Simulation summary

cubic Ni<sub>4</sub>N [P-43m, #215] | DFT (LDA) | near-Fermi-level density of states (DOS, window half-width ≈ 0.2 eV) 0.933 states/eV per atom
Mo3ReS6Se2 [P3m1], +3% shear strain between [1-100] and [11-20] | r2SCAN+D3(BJ) | near-Fermi-level density of states (DOS, window half-width ≈ 0.4 eV) 0.236 states/eV per atom | strain energy 3.794 meV atom⁻¹ | shear stress 2.213 GPa